Computed values

r²SCAN+rVV10 predicts that one NO molecule on free-standing graphene with a six-atom hole (one ring) whose 6 rim atoms are replaced by O (in its physisorption well on the way out) has a largest displacement of an atom of the sheet of 0.00 Å and a net spin moment of 1 μB.